Relaxed structures from a DFT study of Si on C's site near the interface of Al2O3 on 4H-SiC(0001)

They can include metastable forms and reference structures, such as a clean host or a free molecule. Learned potentials proposed many of the starting structures, and made any amorphous part.

A periodic cell (Al100C149H8O162Si151, charge +2, net moment 2 μB), relaxed in HSE06:
570
Lattice="10.6706 11.0892 0 -11.5242 11.0892 0 0.2194 0.2714 24.2736" pbc="T T T"
C 5.598 9.634 0.122
C 2.535 10.521 0.136
C -3.367 11.873 0.128
C 7.745 11.875 0.114
C -0.807 3.038 0.244
C -3.802 3.733 0.223
C -4.628 6.644 0.233
C 0.364 8.211 0.197
C -2.451 8.906 0.25
C -5.529 9.61 0.193
C -1.212 14.163 0.213
C -4.221 14.813 0.213
C -7.251 15.453 0.18
C 3.842 15.525 0.184
C -5.007 17.723 0.189
C -0.002 19.284 0.206
C -2.855 19.985 0.244
C 0.042 0.069 0.291
C -7.679 7.507 0.282
C -8.525 10.46 0.278
C -0.396 11.173 0.28
C -6.364 12.568 0.32
C 4.736 12.604 0.306
C 2.201 2.307 0.364
C 1.238 5.149 0.371
C -1.663 5.952 0.437
C 1.762 13.438 0.353
C 0.853 16.319 0.36
C -2.058 17.054 0.421
Si -2.522 2.5 0.81
Si 4.894 6.004 0.808
Si -6.374 6.186 0.779
Si -4.233 8.386 0.806
Si 6.898 8.391 0.777
Si -5.05 11.327 0.818
Si 6.067 11.378 0.797
Si -2.923 13.591 0.794
Si 0.445 1.808 0.894
Si -3.398 5.431 0.919
Si 1.428 6.919 0.935
Si -7.194 9.195 0.916
Si 3.949 9.442 0.895
Si -10.236 9.88 0.888
Si 0.848 9.907 0.861
Si -2.12 10.672 0.859
Si 8.99 10.664 0.858
Si 0.014 12.925 0.877
Si -5.901 14.293 0.859
Si 5.163 14.359 0.852
Si -3.764 16.503 0.898
Si 1.265 18.096 0.869
Si 2.62 4.004 1.017
Si -1.264 7.679 1.003
Si -8.05 12.133 0.992
Si 3.043 12.194 0.957
Si 2.196 15.148 1.006
Si -1.616 18.776 0.989
Si -0.462 4.68 1.077
Si -0.819 15.814 1.053
C -2.515 2.506 2.733
C -6.374 6.215 2.713
C 4.728 6.205 2.69
C -4.205 8.426 2.721
C 6.894 8.429 2.691
C 3.87 9.201 2.736
C 0.906 9.917 2.749
C -5.065 11.371 2.732
C 6.029 11.373 2.712
C -2.933 13.598 2.724
C 0.48 1.788 2.783
C -3.381 5.457 2.8
C 1.727 6.949 2.773
C -1.235 7.692 2.846
C -7.219 9.194 2.786
C -10.195 9.912 2.778
C -2.087 10.656 2.753
C 9.01 10.655 2.753
C -8.063 12.132 2.833
C 3.03 12.134 2.801
C 0.052 12.883 2.769
C -5.929 14.338 2.754
C 5.161 14.347 2.753
C 2.178 15.105 2.847
C -3.799 16.548 2.779
C 1.313 18.046 2.774
C -1.653 18.784 2.841
C 2.604 4.004 2.851
C -0.399 4.721 2.897
C -0.814 15.819 2.881
Si 5.185 7.942 3.334
Si -1.241 1.288 3.4
Si -5.097 4.986 3.399
Si 3.034 5.73 3.411
Si -2.962 7.191 3.422
Si -5.927 7.937 3.369
Si -8.922 8.679 3.417
Si 2.165 8.691 3.394
Si -0.813 9.434 3.414
Si -3.792 10.148 3.386
Si 7.308 10.152 3.373
Si -6.763 10.895 3.423
Si 4.335 10.92 3.412
Si -9.779 11.63 3.426
Si 1.315 11.641 3.41
Si -1.664 12.381 3.395
Si -4.634 13.096 3.375
Si 6.45 13.109 3.373
Si -7.62 13.855 3.444
Si 3.472 13.873 3.433
Si -2.53 15.308 3.434
Si -5.496 16.055 3.399
Si 2.608 16.841 3.422
Si -3.37 18.282 3.402
Si -1.234 20.518 3.421
Si 0.895 3.489 3.473
Si -2.126 4.216 3.45
Si 0.019 6.455 3.485
Si 0.473 14.59 3.462
Si -0.374 17.557 3.462
C 5.165 7.941 5.242
C 0.904 3.499 5.339
C -2.101 4.234 5.327
C 3.037 5.734 5.294
C 0.048 6.461 5.343
C -2.947 7.201 5.306
C -5.927 7.94 5.275
C 2.182 8.677 5.282
C -0.802 9.43 5.298
C -3.792 10.152 5.281
C 7.301 10.153 5.269
C -6.776 10.898 5.305
C 4.318 10.897 5.289
C -9.772 11.635 5.309
C 1.326 11.635 5.295
C -1.66 12.381 5.291
C 9.435 12.381 5.295
C -4.647 13.109 5.276
C 6.445 13.107 5.275
C -7.628 13.857 5.318
C 3.466 13.855 5.312
C 0.478 14.589 5.332
C -2.524 15.325 5.314
C -5.511 16.076 5.283
C 5.584 16.076 5.292
C 2.61 16.823 5.31
C -0.376 17.552 5.334
C -3.376 18.292 5.289
C 1.755 19.767 5.306
C -1.233 20.519 5.303
Si 0.473 1.771 5.943
Si 2.614 4.002 5.94
Si -3.38 5.477 5.934
Si 4.744 6.225 5.917
Si 1.759 6.958 5.943
Si -1.241 7.706 5.935
Si -4.228 8.435 5.927
Si 6.87 8.434 5.91
Si -7.206 9.17 5.928
Si 3.891 9.17 5.914
Si 0.904 9.911 5.928
Si -2.091 10.657 5.921
Si 9.005 10.655 5.92
Si -5.07 11.384 5.92
Si 6.027 11.384 5.915
Si -8.061 12.126 5.931
Si 3.033 12.13 5.926
Si 0.047 12.865 5.937
Si -2.949 13.602 5.929
Si 8.144 13.599 5.934
Si -5.916 14.347 5.923
Si 5.177 14.35 5.924
Si 2.186 15.094 5.939
Si -0.81 15.824 5.945
Si -3.799 16.568 5.923
Si 4.316 17.312 5.931
Si 1.331 18.046 5.949
Si -1.664 18.792 5.926
Si 0.476 20.997 5.935
Si -0.387 4.728 5.955
C 0.479 1.774 7.82
C 2.615 4.003 7.818
C -0.382 4.734 7.829
C -3.364 5.487 7.809
C 4.746 6.226 7.802
C 1.76 6.95 7.821
C -1.233 7.708 7.806
C -4.227 8.436 7.81
C 6.865 8.435 7.795
C -7.209 9.174 7.819
C 3.886 9.173 7.806
C 0.911 9.902 7.809
C -2.09 10.658 7.802
C 9.002 10.658 7.801
C -5.077 11.383 7.801
C 6.015 11.381 7.797
C -8.061 12.132 7.809
C 3.038 12.13 7.805
C 0.055 12.862 7.816
C -2.952 13.605 7.813
C 8.142 13.604 7.817
C -5.912 14.357 7.803
C 5.184 14.355 7.807
C 2.19 15.089 7.821
C -0.807 15.822 7.822
C -3.79 16.575 7.798
C 4.321 17.313 7.816
C 1.331 18.037 7.828
C -1.663 18.794 7.799
C 0.48 20.992 7.814
Si -0.817 2.999 8.44
Si -1.66 5.988 8.447
Si -2.521 8.934 8.444
Si 8.573 8.931 8.434
Si -0.373 11.131 8.433
Si -3.383 11.877 8.443
Si 7.709 11.876 8.444
Si -6.348 12.628 8.425
Si 4.749 12.627 8.428
Si -9.333 13.364 8.448
Si 1.766 13.364 8.447
Si -1.24 14.089 8.436
Si -7.196 15.586 8.434
Si 3.901 15.585 8.441
Si -2.086 17.075 8.441
Si -5.066 17.799 8.448
Si 0.045 19.265 8.45
Si -0.804 22.219 8.435
Si 1.33 5.225 8.46
Si -4.64 6.711 8.461
Si 3.465 7.452 8.453
Si 0.475 8.178 8.453
Si -5.503 9.662 8.464
Si 5.591 9.659 8.458
Si -8.489 10.412 8.454
Si 2.611 10.413 8.453
Si -4.209 14.866 8.453
Si 6.885 14.867 8.458
Si 0.902 16.312 8.46
Si 3.036 18.539 8.457
C -0.828 2.988 10.316
C -1.639 6.008 10.315
C -4.631 6.708 10.344
C 3.456 7.449 10.349
C 0.487 8.167 10.345
C -2.522 8.943 10.32
C 8.568 8.94 10.308
C -0.366 11.118 10.313
C -3.404 11.872 10.339
C 7.684 11.872 10.339
C -6.347 12.644 10.293
C 4.751 12.642 10.3
C -1.252 14.076 10.312
C -7.194 15.581 10.324
C 3.905 15.579 10.332
C -2.068 17.092 10.308
C -5.059 17.795 10.328
C 0.055 19.253 10.339
C -0.799 22.206 10.313
C 1.33 5.21 10.361
C -5.512 9.656 10.367
C 5.577 9.651 10.363
C -8.489 10.428 10.357
C 2.611 10.429 10.36
C -9.326 13.374 10.354
C 1.774 13.371 10.354
C -4.198 14.891 10.363
C 6.899 14.893 10.368
C 0.901 16.293 10.362
C 3.028 18.535 10.351
Si 0.473 1.762 10.897
Si 2.629 4.008 10.942
Si -0.408 4.729 10.936
Si 4.766 6.222 10.936
Si -2.093 10.661 10.909
Si 8.995 10.658 10.903
Si 0.05 12.853 10.898
Si -2.967 13.596 10.898
Si 8.125 13.596 10.899
Si -5.897 14.36 10.91
Si 5.203 14.359 10.916
Si 2.202 15.094 10.944
Si -0.838 15.816 10.937
Si 4.336 17.311 10.943
Si 0.478 20.971 10.948
Si -3.308 5.55 11.037
Si 1.756 6.923 10.968
Si -1.236 7.728 10.963
Si -4.22 8.426 11.001
Si 6.872 8.422 10.99
Si -7.222 9.168 10.957
Si 3.871 9.169 10.968
Si 0.908 9.886 10.955
Si -5.122 11.385 10.979
Si 5.969 11.376 10.988
Si -8.034 12.161 10.957
Si 3.064 12.162 10.966
Si -3.738 16.637 11.028
Si 1.324 18.009 10.962
Si -1.67 18.815 10.951
H 0.501 1.714 12.371
H 4.738 6.196 12.426
H 0.078 12.802 12.372
H 4.305 17.284 12.433
O -0.513 4.672 12.517
O -1.99 10.747 12.544
O 9.076 10.743 12.535
O -0.954 15.754 12.519
O 2.791 4.031 12.619
O 1.856 6.883 12.632
O -1.333 7.911 12.616
O -4.169 8.297 12.599
O 6.905 8.291 12.587
O -7.348 9.264 12.609
O 3.719 9.269 12.63
O 0.891 9.69 12.602
O -5.352 11.435 12.607
O 5.728 11.399 12.614
O -7.887 12.258 12.633
O 3.207 12.263 12.646
O -3.083 13.54 12.558
O 8.007 13.547 12.56
O -5.902 14.296 12.579
O 5.209 14.292 12.588
O 2.365 15.109 12.622
O 1.409 17.959 12.624
O -1.779 18.993 12.6
O 0.459 20.769 12.591
O -3.086 5.72 12.664
O -3.532 16.814 12.652
Al -6.861 10.84 13.464
Al 4.226 10.856 13.5
Al -7.484 14.026 13.542
Al 3.633 14.028 13.548
Al -3.411 18.522 13.541
Al -2.966 7.44 13.557
Al -1.727 4.118 13.656
Al 2.056 8.507 13.671
Al -0.912 9.458 13.681
Al 9.147 12.143 13.739
Al -4.612 13.465 13.743
Al -2.15 15.178 13.664
Al 1.58 19.576 13.665
Al -1.355 20.525 13.677
Al -1.951 12.132 13.766
Al 6.496 13.489 13.771
Al 2.556 5.44 13.924
Al 2.132 16.516 13.917
O -0.762 2.628 14.121
O -1.18 13.7 14.131
O 10.483 11.121 14.399
O -0.631 11.118 14.463
O -3.337 3.799 14.598
O -2.363 8.914 14.621
O -8.386 10.15 14.596
O -3.565 12.126 14.599
O 7.54 12.138 14.594
O -6.369 13.082 14.628
O 4.733 13.078 14.645
O -3.773 14.867 14.578
O -2.819 19.994 14.601
O 3.938 4.418 14.716
O 2.86 7.102 14.746
O 2.752 10.154 14.672
O 3.527 15.513 14.704
O 2.451 18.181 14.713
O 0.528 8.851 14.8
O 0.047 19.84 14.762
O 1.273 4.565 14.944
Al 1.078 10.998 14.937
Al -10.006 11.062 14.868
O -9.501 12.77 14.891
O -1.315 5.245 15.04
O 1.586 12.711 14.951
O 0.856 15.622 14.951
Al 0.707 2.812 15.05
Al 0.29 13.867 15.064
O -1.746 16.298 15.061
O -3.448 6.848 15.248
O -5.974 10.526 15.157
O 5.108 10.586 15.232
O -3.882 17.912 15.23
Al -3.112 5.17 15.729
Al -3.564 16.231 15.709
Al -4.415 11.211 15.785
Al 6.717 11.224 15.797
Al 0.155 5.511 15.963
Al -0.267 16.569 15.962
Al -7.295 9.643 16.068
Al -2.925 8.413 16.222
Al 3.822 9.63 16.153
Al 4.345 12.415 16.244
Al -6.785 12.461 16.215
Al -3.365 19.472 16.203
Al -7.081 15.475 16.4
Al 4.029 15.485 16.389
Al 2.845 7.171 16.508
Al 2.434 18.261 16.466
O -0.152 2.385 16.62
O 0.962 6.926 16.634
Al 0.405 8.663 16.616
O -10.526 10.662 16.609
O -0.582 13.479 16.638
O 0.57 17.966 16.628
Al -0.048 19.695 16.579
O 0.619 10.653 16.713
O -5.305 15.467 16.747
O -6.559 8.035 16.809
O 4.541 8.003 16.795
O -8.79 8.885 16.846
O 5.811 15.492 16.76
O -3.72 10.044 16.899
O 7.413 10.029 16.867
O -5.137 12.481 16.897
O 5.999 12.5 16.909
O 2.337 8.892 16.982
O -7.66 11.149 17.035
O -7.487 13.856 17.114
O 3.618 13.859 17.068
O -1.809 19.531 17.14
O -1.367 8.497 17.187
O 3.551 11.085 17.242
O 2.841 16.636 17.247
O -2.162 5.13 17.321
O 3.248 5.523 17.27
O -2.673 16.14 17.321
Al 0.206 0.93 17.534
O 0.377 4.678 17.583
Al -0.17 12.053 17.569
O -0.098 15.799 17.624
Al -1.049 3.58 17.733
O -3.773 7.493 17.721
Al -4.681 14.049 17.682
Al 6.427 14.07 17.698
Al -1.507 14.664 17.734
O -4.244 18.551 17.709
Al -9.208 10.431 17.859
Al 1.915 10.431 18.072
O -3.003 13.697 18.07
O 8.109 13.76 18.081
Al -5.453 7.799 18.179
Al 5.612 7.808 18.201
Al -2.378 6.565 18.348
Al 1.903 5.037 18.381
O -9.721 12.173 18.388
O 1.413 12.252 18.399
Al 1.435 16.31 18.374
Al -2.922 17.55 18.357
O 9.62 11.239 18.515
Al -8.241 13.135 18.537
Al 2.844 13.284 18.53
O -1.387 11.219 18.589
O 0.149 20.15 18.625
O 0.628 9.088 18.701
Al -3.994 10.326 18.683
Al 7.19 10.324 18.653
O 5.563 9.548 18.798
O -5.557 9.488 18.888
Al -1.197 9.188 18.988
Al -1.625 20.104 18.954
O -0.464 2.63 19.224
O 2.393 3.486 19.208
O -0.919 13.728 19.233
O 1.939 14.703 19.177
O -8.414 9.997 19.347
O 4.242 12.485 19.412
Al -2.382 12.564 19.398
Al 8.722 12.571 19.38
O -5.371 14.552 19.353
O 5.802 14.628 19.374
O -1.714 18.293 19.405
O -5.713 6.495 19.504
O 5.348 6.475 19.516
O -1.209 7.318 19.459
Al 4.392 10.702 19.463
O 6.976 11.901 19.533
O -6.923 12.257 19.48
O -2.905 9.345 19.626
O 8.207 9.284 19.606
O -4.154 11.91 19.554
O 1.556 6.193 19.715
O 2.685 10.39 19.707
Al -6.803 10.451 19.683
O 1.268 17.553 19.673
O -2.912 5.589 19.75
Al 1.487 7.998 19.824
O -3.427 16.602 19.776
Al 1.359 19.512 19.835
Al -4.567 5.187 19.931
Al -5.088 16.212 19.946
Al 1.022 2.752 20.099
O 3.283 8.076 20.076
Al 0.573 13.967 20.075
Al -5.605 13.133 20.433
Al 5.481 13.256 20.479
O -7.705 8.147 20.609
Al -1.67 6.3 20.927
Al -2.11 17.368 20.916
Al -6.659 6.905 21.04
Al 4.305 7.011 20.976
O -0.888 9.739 21.001
O -1.309 20.773 20.976
O -9.991 12.397 21.052
O 1.036 12.524 21.063
O -1.942 12.279 21.213
O 9.207 12.261 21.197
O 0.245 15.294 21.179
O 0.688 4.037 21.26
O 4.605 10.371 21.258
O 1.335 8.845 21.422
Al -2.595 9.208 21.417
Al 8.525 9.182 21.402
Al 2.97 9.507 21.357
Al 1.07 16.918 21.41
Al 1.465 5.667 21.479
O -6.599 10.334 21.45
Al 10.727 11.333 21.502
Al -0.408 11.418 21.502
O 0.945 20.151 21.53
O 3.385 5.515 21.64
O -7.107 13.645 21.598
O 3.983 13.702 21.616
O 2.992 16.593 21.604
O -2.809 7.414 21.721
O -0.52 17.925 21.732
O -3.252 18.488 21.706
O -4.626 5.175 21.772
O -0.088 6.771 21.756
O 5.709 7.893 21.796
O -4.345 13.428 21.796
O 6.771 13.441 21.801
O -5.102 16.216 21.791
O -5.365 7.884 21.857
O -1.863 4.671 22.019
O -3.849 10.365 21.981
O 7.293 10.364 21.964
O -2.289 15.782 22.017
Al -8.074 9.324 22.051
Al -8.531 12.515 22.13
Al 2.535 12.592 22.09
Al 5.736 9.636 22.383
Al -3.299 12.038 22.385
Al 7.84 12.038 22.357
Al -3.455 3.968 22.529
Al -0.044 8.511 22.495
Al -5.364 9.595 22.5
Al -3.875 15.042 22.511
Al -4.67 17.871 22.509
Al -0.443 19.605 22.522
Al -4.209 6.8 22.577
O 3.46 8.159 22.573
Al -7.565 15.143 22.59
Al 3.494 15.197 22.625
Al -0.309 4.117 22.744
Al -0.686 15.317 22.726
O 2.769 11.01 22.944
O -7.55 8.069 23.15
O -1.762 9.139 23.136
O -8.347 10.953 23.058
O -0.039 11.392 23.147
O -2.168 20.22 23.131
O 2.626 2.802 23.192
O -11.156 11.447 23.156
O 2.164 13.937 23.185
O 0.8 16.359 23.223
O 1.175 5.196 23.263
H -6.165 12.843 23.5
H 4.935 12.886 23.487
H -1.391 6.255 23.623
H -1.791 17.375 23.607
Si 3.578 7.77 24.113
